First-principles data

At the r²SCAN+rVV10 level, Hf(NEt2)4 adsorbed on amorphous SiO2 with 4.1 Si-CH3 per nm² (molecular adsorption, coverage 0.34 nm⁻²) (remark: one small patch, and a learned potential made the glass) shows a shortest nonbonded distance from H of the adsorbed species to O of the substrate surface of 2.42 Å, a maximum change in Hf–N bond length upon adsorption of 0.037 Å and a maximum change in C–H bond length upon adsorption of -0.010 Å.
At the r²SCAN+rVV10 level, bis(1-dimethylamino-2-methyl-2-propoxo)nickel adsorbed on hydroxylated α-Al2O3(0001), with 15.3 bridging OH per nm² (molecular adsorption, coverage 0.73 nm⁻²) shows a shortest nonbonded distance from H of the adsorbed species to O of the substrate surface of 2.09 Å.
At the r²SCAN+rVV10 level, pyridine adsorbed on bare α-MoO3(010) (molecular adsorption, coverage 0.77 nm⁻²) shows a shortest nonbonded distance from H of the adsorbed species to O of the substrate surface of 2.56 Å.
At the r²SCAN+rVV10 level, Pt(MeCp)Me3 adsorbed on 4H-SiC(0001), with one OH on each top Si atom (molecular adsorption, coverage 1.02 nm⁻²) (remark: an idealized termination) shows a shortest nonbonded distance from H of the adsorbed species to O of the substrate surface of 2.35 Å.